DFT results

Calculations on an In atom (neighbours O at 2.08, 2.11 and 2.14 Å; nearest metal In at 3.39 Å; 2.0 Å from the defect) with the most spin in its sphere at an O vacancy (charge +1; the missing O was bonded to 3 In; nearest metals In at 2.0 Å, In at 2.1 Å, In at 2.9 Å, In at 3.2 Å and In at 3.7 Å) in amorphous In-Zn oxide (In:Zn = 2:1) with HSE06 on r²SCAN geometries (remark: a learned potential made the glass; it may ionize in a larger cell; this form is never the stable one in HSE06) yield a site-projected s spin magnetisation (PAW sphere) of 0.147 electrons, a p contribution to the atom's net spin in its projector augmented-wave (PAW) sphere of 0.062 electrons and an on-site d spin population (PAW sphere) of 0.001 electrons.

Calculations on the gas-phase reaction TiCp(OiPr)3 → TiCpH(OiPr)2 + Me2CO with ωB97M-V//PBE0-D3(BJ) (remark: not checked against measurements) yield an enthalpy of reaction at 298 K of 170.6 kJ/mol, a Gibbs free energy of reaction at 298 K and 1 bar of 115 kJ/mol, a Gibbs free energy of reaction at 500 K and 1 bar of 77 kJ/mol and a Gibbs free energy of reaction at 700 K and 1 bar of 38 kJ/mol.

Calculations on the reaction Sr* + 2 F* + H2(g) → Sr vacancy + SrHF(g) + HF(g) at a top Sr atom (originally bonded to 7 F) on SrF2(111) (1.29 nm² cell) with RPBE//r²SCAN+rVV10 (remark: r2SCAN+rVV10 missed its lab check on which materials etch) yield an overall reaction energy, normalized per atom removed of 7.19 eV.

Calculations on a freestanding (001)-oriented brookite (Pbca) TiO₂ film 6 cation layers thick (indexed on a 9.2 × 5.4 × 5.1 Å cell, with 1 NH3 taken up on each face per 50 Å² cell) with one-shot HSE06 on r²SCAN+rVV10 orbitals and geometries (remark: not checked against measurements; sensitive to the arrangement of H) yield a shift in bulk-based ionization potential from the bare-slab value (averaged over both surfaces) of -1.07 eV.

Calculations on rutile-structured TiO₂ ((111) film strained 50% of the way to the lattice of IrO2, space group C2/m) with r²SCAN+rVV10 (remark: not checked against measurements; its symmetry isn't settled) yield an average bond length d_av of Ti of 1.950 Å, a minimum Ti bond distance d_min of 1.893 Å, a CN_eff(Ti) of 5.9, a largest Ti displacement magnitude u_max from ideal positions of 0.10 Å and a largest O displacement magnitude u_max from ideal positions of 0.01 Å.

Calculations on a C atom (in C8H10O2Ru; bonded to O and Ru, and to 3 Ru of the surface; one of 2 alike) of the adsorbed product of the step Ru(dmbd)(CO)3 → Ru(dmbd)(CO)2* + CO* (dmbd = 2,3-dimethylbutadiene) on pristine Ru(0001) (coverage 0.99 per nm²) with RPBE ΔSCF on r²SCAN+rVV10 geometries (remark: its lab check passed, but had no case like this; the product may have lower forms) yield a C 1s core-electron binding energy (CEBE) from E_F on a scale anchored to one measured line of 285.18 eV.

With r²SCAN-D4/SMD//B3LYP-D4 with no outer waters and a literature proton hydration energy, we obtain for H⁺ dissociation from aqueous [Ce(SO₄)₂(H₂O)₆]⁻ to form [Ce(SO₄)₂(OH)(H₂O)₅]²⁻ (ligand, in any protonation state: sulfate) (remark: the same calculation in ωB97M-V/SMD missed its lab check; the method's mean absolute error on like measurements is 4.0 log units; Ce's f orbital was held fixed, which can move it by several kJ/mol) a negative base-10 logarithm of the acid dissociation constant at 25 °C of 14.2.

Calculations on gaseous TiOF (name: fluorooxotitanium) with binary-encounter-Bethe (BEB) theory on Hartree-Fock orbitals with an ωB97M-V threshold (remark: not checked against measurements; its ionization threshold is unsure; Hartree-Fock's electronic state may differ from DFT's) yield a maximum total electron-impact ionization cross section of 6.14 Å² and an energy of the electron-impact ionisation cross-section maximum of 98 eV.

With r²SCAN + Boltzmann transport with a constant mean free path, we obtain for B2 LuAu in Pm-3m (r2SCAN structure) (remark: this method missed its lab check) an ordinary R_H at 295 K (low-field limit, negative if electron-like) of 0.714 ×10⁻¹⁰ m³/C.

With rev-vdW-DF2, we obtain for pseudomorphic Ni/Pd(111) (remark: the same calculation in r2SCAN+rVV10 missed its lab check on wetting) an incremental formation energy per atom of layer 1 vs. unstrained bulk metal (negative values indicate wetting) of 0.44 eV, a film growth energy per atom for monolayer 2, referenced to the relaxed bulk metal of 0.15 eV, a film growth energy per atom for monolayer 3, referenced to the relaxed bulk metal of 0.28 eV, a change in surface energy on adding the first monolayer, relative to the bulk metal of 1.05 J m-2 and a subsurface burial energy of the first monolayer, per atom (negative if burial is favored) of -0.39 eV.

With r²SCAN+rVV10, we obtain for AlCl₃ on α-cristobalite SiO₂ (101) with 4.9 NH₂ per square nanometre (coverage 0.61 per nm², intact) (remark: not checked against measurements; the surface is metastable, as it has a lower form) an E(adsorbate/surface) − E(surface) − ½E(Al₂Cl₆) of -1.62 eV.

Calculations on a Ga atom (neighbours O at 1.79, 1.82 and 1.83 Å; nearest metal Ga at 2.87 Å; 2.15 Å from the defect) at an O vacancy holding one H (charge 0; as H on metal; the missing O was bonded to 2 Ga and 1 Zn; nearest metals Zn at 1.6 Å, Ga at 1.9 Å, Ga at 2.2 Å, Zn at 3.3 Å and Zn at 3.6 Å) in amorphous GaZnO_x (Ga/Zn = 2/1) with r2SCAN meta-GGA (remark: not checked against measurements; a learned potential made the glass; this method's Ga and In couplings were 30 to 70% too small in two measured radicals; the isotropic part lacks core polarization; this form is never the stable one in HSE06) yield a ⁶⁹Ga Fermi-contact hyperfine constant of 348 MHz, a ⁶⁹Ga hyperfine tensor principal component with the smallest absolute value of 300 MHz, a principal ⁶⁹Ga HFCC (middle in magnitude) of 307 MHz and a largest-magnitude ⁶⁹Ga A-tensor principal component of 439 MHz.

With scalar-relativistic PBE0, we obtain for an isolated pair of neutral C and Sc atoms (lowest electronic state found, relative to the separate atoms) (remark: not checked against measurements) an E_int at R = 0.35 Å of 828.0 eV, an E_int at R = 0.4 Å of 597.1 eV, an E_int at R = 0.45 Å of 445.3 eV, an E_int at R = 0.5 Å of 339.1 eV, an E_int at R = 0.6 Å of 196.5 eV and an E_int at R = 0.7 Å of 110.1 eV.

With r2SCAN meta-GGA, we obtain for the (010) 180° DW in polar Pca21-phase HfO₂ (with the tetragonal pattern kept and the polar layers in register, strained across the polar axis by -1.5% along a and 0% along b) (remark: not checked against measurements) a domain wall energy density of 416.1 mJ/m², a barrier for the whole wall to move one step, with oxygen staying in its cation tetrahedron of 61.9 mJ/m² and a polarization jump across the domain wall, O kept within its cation tetrahedron of 109.4 μC/cm².

With ωB97M-V//ωB97X-D3(BJ), we obtain for gaseous WHCl2⁺ (triplet, cation of: dichlorohydridotungsten) (remark: the singlet is spin-contaminated, so the true gap is probably about twice this) a ΔE(triplet → singlet) excluding zero-point energy of 0.32 eV.

Calculations on the gas-phase dissociative ionization e⁻ + Si(CH2tBu)(OMe)3 → Si(CH2tBu)(OMe)2 + OCH3⁺ (rearranged) + 2 e⁻ with ωB97M-V//ωB97X-D3(BJ) (remark: not checked against measurements) yield a thermochemical threshold E_th(0 K) of 12.46 eV.

Calculations on gaseous NiCl2(cod) (name: dichloro(1,5-cyclooctadiene)nickel) with binary-encounter-Bethe (BEB) theory on Hartree-Fock orbitals with an ωB97M-V threshold (remark: not checked against measurements; Hartree-Fock's electronic state may differ from DFT's) yield a total ionisation cross section σ_ion for 70 eV electrons of 26.4 Å², a total ionisation cross section σ_ion for 100 eV electrons of 25.9 Å², a total ionisation cross section σ_ion for 200 eV electrons of 20.9 Å², a total ionisation cross section σ_ion for 500 eV electrons of 12.5 Å² and a total ionisation cross section σ_ion for 1000 eV electrons of 7.70 Å².

With B2GP-PLYP-D3(BJ)//ωB97X-D3(BJ), we obtain for the gas-phase dissociative electron attachment e⁻ + SnH2Ph → SnHPh + H⁻ (remark: not checked against measurements) a thermochemical threshold E_th(0 K) of 1.27 eV.

With RPBE on rescaled r²SCAN geometries, we obtain for an isolated 2.9 nm thick (110) slab of molybdenum in Im3̄m (13 atomic layers, with 7.1 H atoms/nm² adsorbed in an ordered layer on the top face, 300 K, current along [001]) (remark: not checked against measurements) a width-normalized ballistic conductance at ΔE_F = -0.2 eV of 39.7 G₀/nm, a width-normalized ballistic conductance at ΔE_F = -0.1 eV of 41.0 G₀/nm, a width-normalized ballistic conductance at ΔE_F = +0.1 eV of 43.0 G₀/nm and a width-normalized ballistic conductance at ΔE_F = +0.2 eV of 46.3 G₀/nm.

With rev-vdW-DF2, we obtain for the reaction Cu(hfac)2* → Cu(hfac)* + hfac* on Al-terminated θ-CuAl2(001) (hfac: hexafluoroacetylacetonate) (remark: this method missed its lab check; it probably has a faster way to split) a forward activation barrier from the adsorbed reactant of 0.36 eV and a transition-state energy relative to the gas-phase reactant of -5.80 eV.

Calculations on e + PHCl₂ → H + PCl₂+ + 2e (dissociative ionization, gas phase) with CCSD(T)//ωB97X-D3(BJ) (remark: not checked against measurements) yield a thermochemical threshold E_th(0 K) of 11.65 eV.

Calculations on a Ga atom (bonded to 4 O; 2.46 Å from the defect) at interstitial H (charge +1; as a hydroxyl; nearest metals Ga at 2.4 Å, Ga at 2.5 Å, In at 2.6 Å, In at 2.9 Å and In at 3.1 Å) in amorphous InGaO_x (In/Ga = 1/2) with LAK on r²SCAN geometries (remark: such values missed their lab check; a learned potential made the glass) yield a gallium-71 quadrupolar coupling C_Q of 8.0 MHz.

With RPBE//rev-vdW-DF2, we obtain for the reaction Ta(HI)NI3* → TaNI3* + HI* on N-terminated ε-TaN(10-11) (remark: the path may rise further; only an estimate, as no saddle converged) a forward activation barrier from the adsorbed reactant of 0.00 eV.

With r²SCAN with semicore states, we obtain for a Zn atom (bonded to 4 O at 1.92 to 2.02 Å) in a-InGaZnO (In:Ga:Zn = 4:2:3) (defect-free, quenched sample 1) (remark: such values missed their lab check; a learned potential made the glass; the sign means little, as η is near 1) a ⁶⁷Zn NMR quadrupolar coupling parameter C_Q of 6.7 MHz.

Calculations on a Ga atom (bonded to 5 O; to 4 O without the defect; 3.42 Å from the defect) at an O vacancy (charge 0; the missing O was bonded to 2 In, 1 Ga and 1 Zn; nearest metals In at 1.5 Å, In at 1.7 Å, Ga at 2.3 Å, Zn at 2.9 Å and Ga at 3.4 Å) in a-InGaZnO (In:Ga:Zn = 3:1:2) with LAK on r²SCAN geometries (remark: such values missed their lab check; a learned potential made the glass; includes a lasting rearrangement of the glass) yield a gallium-71 quadrupolar coupling C_Q of 17.9 MHz.

With r2SCAN meta-GGA, we obtain for an interstitial O2 molecule in amorphous In2O3 (at a site beside a void where it rests at charge 0 as a triplet O2 molecule, with O bonded to no metal, and O bonded to no metal, Fermi level at the conduction band minimum, against O2 gas) (remark: a learned potential made the glass; not checked against measurements, and a related check on crystals missed; without dispersion; one site in one model; in a larger cell the conduction band may take its electrons; includes a lasting rearrangement of the glass) an energy required to form the defect in charge state -2 of 1.11 eV.

With r²SCAN-D4/SMD//B3LYP-D4, we obtain for the aqueous cleavage of the In-O bond of In(OH)2(H2O)-OZn(OH)(H2O)2 (a cluster model of an oxide of In, Ga, Zn or Sn, such as IGZO or ITO) by HF with H3O⁺ (3 further explicit waters, etchant at 1 mol/L, its parts already together, a path on which the metal first binds the new group) (remark: this method missed its lab check; includes the metal's uptake of water; the metal may hold too few waters; forms with a further bridge, which can be much lower, were left out) a complexation free energy at 25 °C (reactant complex minus separated reactants) of -106.1 kJ/mol, a ΔG of TS1 for In-F bond formation at 25 °C with respect to the separate reactants of -75.4 kJ/mol, a Gibbs free energy at 25 °C of intermediate Int1 (after the metal binds a new ligand other than water, before bond cleavage) referenced to the infinitely separated reactants of -110.8 kJ/mol, a Gibbs free energy change from the isolated reactants to the second transition state (involving 2 H transfers) at 25 °C of -79.1 kJ/mol, a Gibbs free energy of the second intermediate (bond intact, new non-water ligand on the metal) relative to the separated reactants at 25 °C of -71.0 kJ/mol and a ΔG of the product complex vs. separated reactants (25 °C) of -86.6 kJ/mol.

Calculations on Al8Mo3 in C2/m ((101) top surface, current along [010], single crystal with fully diffuse surfaces) with r²SCAN + a Boltzmann size-effect model (remark: not checked against measurements; its bulk resistivity comes from a calculation that missed its lab check; it has a gap in HSE06, so may be no metal) yield a 295 K resistivity of a square nanowire, 5 nm × 5 nm cross-section of 2140 μΩ-cm, a 295 K resistivity of a square nanowire, 10 nm × 10 nm cross-section of 1350 μΩ-cm and a 295 K resistivity of a square nanowire, 20 nm × 20 nm cross-section of 902 μΩ-cm.

With r2SCAN meta-GGA, we obtain for an O atom (bonded to 2 Ga and 1 Zn; 2.81 Å from the defect) at an O vacancy holding one H (charge -1; as H on metal; the missing O was bonded to 2 Ga and 1 Zn; nearest metals Ga at 2.0 Å, Ga at 2.2 Å, In at 2.6 Å, Zn at 2.6 Å and Ga at 3.3 Å) in a-InGaZnO₄ at a low density of 5.24 g/cm³ (remark: such values missed their lab check; a learned potential made the glass; it may ionize in a larger cell; metals trap two of the electrons, and in HSE06 such forms are almost never as stable as charge +1) a ¹⁷O quadrupolar coupling constant C_Q of 5.57 MHz and a quadrupolar asymmetry parameter η_Q of 0.47.

With r²SCAN+rVV10, we obtain for aniline adsorbed on bare RuAl(110) (coverage 1.00 per nm², intact) a net Bader charge of the adsorbate of -0.61 e and an adsorbate-induced work-function shift, Δφ of -1.24 eV.

With ωB97M-V//ωB97X-D3(BJ), we obtain for the Mn–F bond in gas-phase MnF (remark: not checked against measurements) an energy required to break the bond at T = 0 K of 4.40 eV.

Calculations on an In atom (neighbours O at 2.11, 2.12, 2.15, 2.16, 2.21 and 2.43 Å; nearest metal Ga at 2.94 Å; 4.99 Å from the defect) at an O vacancy (charge +1; the missing O was bonded to 1 In and 2 Ga; nearest metals Ga at 1.7 Å, In at 1.9 Å, Ga at 2.6 Å, Ga at 3.3 Å and In at 3.4 Å) in amorphous InGaO_x (In/Ga = 1/1) with HSE06 on r²SCAN geometries (remark: not checked against measurements; a learned potential made the glass; this method's Ga and In couplings were 30 to 70% too small in two measured radicals; the isotropic part lacks core polarization; this form is never the stable one in HSE06) yield an isotropic hyperfine interaction with the indium-115 nucleus of 43.5 MHz, a ¹¹⁵In A-tensor principal value (smallest by absolute value) of 41.7 MHz, a ¹¹⁵In A-tensor principal value (middle by absolute value) of 41.9 MHz and a principal hyperfine parameter A_ii of ¹¹⁵In (largest in magnitude) of 47.0 MHz.